First-principles data

Within r²SCAN ΔSCF, an In atom (neighbours O at 2.13, 2.13, 2.18, 2.19, 2.20 and 2.29 Å; nearest metal In at 3.08 Å) in amorphous In2O3 (melt-quench model no. 7, without defects) (remark: not checked against measurements; a learned potential made the glass) is found to have a ΔEB(In 3d) with respect to the pristine-film In average of 0.06 eV. An In atom (neighbours O at 2.09, 2.15, 2.16 and 2.25 Å; H at 1.83 Å; nearest metal Ga at 3.21 Å; 1.83 Å from the defect) at interstitial H (charge -1; as H on metal; nearest metals In at 1.8 Å, In at 3.0 Å, Ga at 3.1 Å, Ga at 3.2 Å and Ga at 3.2 Å) in amorphous In-Ga-Zn-O (In:Ga:Zn = 1:4:1) was studied in HSE06 ΔSCF on r²SCAN geometries (remark: not checked against measurements; a learned potential made the glass; usually not the lowest form at this charge; includes a lasting rearrangement of the glass; without the cell's charged background, about 0.2 eV higher per unit of positive charge), where its ΔEB(In 3d) with respect to the pristine-film In average equals -0.31 eV. An In atom (neighbours O at 2.06, 2.08, 2.10, 2.15 and 2.26 Å; nearest metal Zn at 3.05 Å; 2.67 Å from the defect) at interstitial H (charge +1; as a hydroxyl; nearest metals Zn at 2.5 Å, In at 2.6 Å, In at 2.7 Å, Zn at 2.9 Å and In at 3.1 Å) in amorphous In-Ga-Zn-O (In:Ga:Zn = 2:1:2) was studied in LAK ΔSCF on r²SCAN geometries (remark: not checked against measurements; a learned potential made the glass; without the cell's charged background, about 0.2 eV higher per unit of positive charge), where its ΔEB(In 3d) with respect to the pristine-film In average equals 0.13 eV. An In atom (with a share of the trapped electrons; neighbours O at 2.17, 2.18, 2.19 and 2.20 Å; nearest metal Ga at 2.63 Å; 1.56 Å from the defect) at an O vacancy (charge 0; the missing O was bonded to 1 In, 2 Ga and 1 Zn; nearest metals In at 1.6 Å, Ga at 1.7 Å, Ga at 2.3 Å, Zn at 2.8 Å and Ga at 3.4 Å) in amorphous In-Ga-Zn-O (In:Ga:Zn = 2:3:1) was studied in r²SCAN ΔSCF (remark: not checked against measurements; a learned potential made the glass), where its ΔEB(In 3d) with respect to the pristine-film In average equals -0.41 eV. Within PBEsol ΔSCF on HSE06 geometries, an In atom (bonded to 5 O at 2.06 to 2.22 Å and 1 Cl at 2.45 Å; bonded to the added Cl; 4.0 Å into the bixbyite In2O3 from the interface) at an O vacancy with added Cl (charge +1; 2.5 Å into the bixbyite In2O3 from the interface) in a stack of amorphous Al2O3 on cubic bixbyite In2O3(001) (remark: atoms' shifts narrowly missed their lab check; one small model of the interface; includes a wider rearrangement of the stack) is found to have an In 3d chemical shift relative to the same atom in the absence of the defect of 0.45 eV, an initial-state component of the In 3d CLS vs. the same atom in the defect-free cell of 0.55 eV and a final-state component of the In 3d CLS vs. the same atom in the defect-free cell of -0.10 eV. Within HSE06 ΔSCF on r²SCAN geometries, an In atom (with a share of the trapped electrons; neighbours O at 2.09, 2.14 and 2.22 Å; nearest metal In at 2.83 Å; 1.82 Å from the defect) at an O vacancy holding one H (charge -1; as H on metal; the missing O was bonded to 2 In and 2 Ga; nearest metals In at 1.8 Å, Ga at 2.0 Å, In at 2.1 Å, Ga at 2.5 Å and Ga at 3.7 Å) in a-InGaO (In:Ga = 1:2) (remark: not checked against measurements; a learned potential made the glass; metals trap two of the electrons, and in HSE06 such forms are almost never as stable as charge +1; without the cell's charged background, about 0.2 eV higher per unit of positive charge) is found to have a ΔEB(In 3d) with respect to the pristine-film In average of -0.67 eV. Within HSE06 ΔSCF on r²SCAN geometries, an In atom (neighbours O at 2.06, 2.12, 2.20 and 2.21 Å; H at 1.79 Å; nearest metal Zn at 3.25 Å; 1.79 Å from the defect) at an O vacancy holding one H (charge +1; as H on metal; the missing O was bonded to 4 In; nearest metals In at 2.1 Å, In at 2.2 Å, In at 2.4 Å, In at 2.8 Å and Zn at 3.7 Å) in amorphous In-Zn oxide (In:Zn = 2:1) (remark: not checked against measurements; a learned potential made the glass; the structure isn't a minimum in HSE06; without the cell's charged background, about 0.2 eV higher per unit of positive charge) is found to have a ΔEB(In 3d) with respect to the pristine-film In average of 0.20 eV. The P-O pair (P_In–O_P) in zinc-blende indium phosphide (space group F-43m, No. 216) (charge +1, atom: In with 1 O at 2.17 Å and 3 P at 2.55 to 2.58 Å, 2.2 Å from the defect) was studied in PBEsol ΔSCF on r²SCAN geometries (remark: such values missed their lab check, which had only other elements; one k-point can split like atoms by about 0.3 eV), where its In 3d core-electron binding energy shift (ΔCEBE) relative to the pristine lattice equals 0.33 eV. An In atom (with a share of the trapped electrons; neighbours O at 2.07, 2.22, 2.50 and 2.51 Å; nearest metal Zn at 2.54 Å; 1.91 Å from the defect) at an O vacancy with one H 2.5 Å away (charge -1; as H on metal; the missing O was bonded to 1 In and 2 Zn; the metals nearest to the vacant site are Zn at 1.2 Å, In at 1.9 Å, Zn at 2.8 Å, Ga at 3.1 Å and Ga at 3.4 Å) in amorphous InGaZnO4 of low density (5.24 g/cm³) was studied in r²SCAN ΔSCF (remark: not checked against measurements; a learned potential made the glass; metals trap two of the electrons, and in HSE06 such forms are almost never as stable as charge +1; without the cell's charged background, about 0.2 eV higher per unit of positive charge), where its ΔEB(In 3d) with respect to the pristine-film In average equals -0.33 eV. Within r²SCAN ΔSCF on HSE06 geometries, an In atom (bonded to 4 O at 2.01 to 2.18 Å; 2.3 Å from the defect's centre; 1.1 Å into the amorphous In3GaZn2O8 from the interface) at an O vacancy (charge +2; 0.6 Å into the amorphous In3GaZn2O8 from the interface) in a stack of amorphous Al2O3 on an amorphous In3GaZn2O8 substrate (remark: atoms' shifts narrowly missed their lab check; one small model of the interface; includes a wider rearrangement of the stack; atoms move off their sites) is found to have an In 3d core-electron binding energy shift (ΔCEBE), zeroed at the interior average of the amorphous In3GaZn2O8 film without the defect of 0.99 eV. Within r²SCAN ΔSCF, an In atom (neighbours O at 2.09, 2.13, 2.20, 2.25, 2.27 and 2.32 Å; nearest metal Zn at 2.95 Å) in amorphous In-Zn oxide (In:Zn = 1:2) (defect-free, quenched sample 5) (remark: not checked against measurements; a learned potential made the glass) is found to have a ΔEB(In 3d) with respect to the pristine-film In average of -0.19 eV. Within HSE06 ΔSCF on r²SCAN geometries, an In atom (with a share of the trapped electrons; neighbours O at 2.06, 2.15 and 2.15 Å; nearest metal In at 2.74 Å; 4.9 Å from the defect) at interstitial H (charge -1; as a hydroxyl; nearest metals Zn at 2.5 Å, In at 2.5 Å, In at 2.7 Å, In at 2.8 Å and In at 3.0 Å) in amorphous In-Ga-Zn oxide (In:Ga:Zn = 4:1:1) (remark: not checked against measurements; a learned potential made the glass; metals trap two of the electrons, and in HSE06 such forms are almost never as stable as charge +1; includes a lasting rearrangement of the glass; without the cell's charged background, about 0.2 eV higher per unit of positive charge) is found to have a ΔEB(In 3d) with respect to the pristine-film In average of -0.03 eV. Within HSE06 ΔSCF, an In atom (bonded to 5 O at 2.03 to 2.15 Å; 2.8 Å from the defect's centre; 4.7 Å into the amorphous InGaZnO4 from the interface) at interstitial H (charge +1; 5.8 Å into the amorphous InGaZnO4 from the interface) in a stack of amorphous HfO2 on an amorphous InGaZnO4 substrate (remark: atoms' shifts narrowly missed their lab check; one small model of the interface) is found to have an In 3d core-electron binding energy shift (ΔCEBE), zeroed at the interior average of the amorphous InGaZnO4 film without the defect of 0.61 eV. Within LAK ΔSCF on r²SCAN geometries, an In atom (with a share of the trapped electrons; neighbours O at 2.07, 2.12, 2.30 and 2.40 Å; nearest metal In at 2.75 Å; 2.91 Å from the defect) at interstitial H (charge -1; as a hydroxyl; nearest metals Zn at 2.5 Å, In at 2.6 Å, Zn at 2.9 Å, In at 2.9 Å and Zn at 3.4 Å) in amorphous In-Ga-Zn-O (In:Ga:Zn = 1:1:4) (remark: not checked against measurements; a learned potential made the glass; metals trap two of the electrons, and in HSE06 such forms are almost never as stable as charge +1; includes a lasting rearrangement of the glass; without the cell's charged background, about 0.2 eV higher per unit of positive charge) is found to have a ΔEB(In 3d) with respect to the pristine-film In average of -0.22 eV. An In atom (with a share of the trapped electrons; neighbours O at 2.09, 2.20, 2.31 and 2.32 Å; nearest metal In at 2.89 Å; 2.71 Å from the defect) at interstitial H (charge -1; as a hydroxyl; nearest metals Ga at 2.5 Å, In at 2.7 Å, In at 2.9 Å, In at 2.9 Å and In at 2.9 Å) in amorphous In-Ga-Zn-O (In:Ga:Zn = 10:1:1) was studied in r²SCAN ΔSCF (remark: not checked against measurements; a learned potential made the glass; metals trap two of the electrons, and in HSE06 such forms are almost never as stable as charge +1; without the cell's charged background, about 0.2 eV higher per unit of positive charge), where its ΔEB(In 3d) with respect to the pristine-film In average equals -0.31 eV. An In atom (neighbours O at 2.08, 2.10, 2.12 and 2.15 Å; H at 1.98 Å; nearest metal Zn at 2.82 Å; 1.98 Å from the defect) at an O vacancy holding one H (charge +1; as H on metal; the missing O was bonded to 2 In, 1 Ga and 1 Zn; nearest metals In at 2.0 Å, In at 2.1 Å, Ga at 2.7 Å, Zn at 2.9 Å and Zn at 3.0 Å) in amorphous In-Ga-Zn-O (In:Ga:Zn = 3:2:1) was studied in r²SCAN ΔSCF (remark: not checked against measurements; a learned potential made the glass; without the cell's charged background, about 0.2 eV higher per unit of positive charge), where its ΔEB(In 3d) with respect to the pristine-film In average equals -0.25 eV.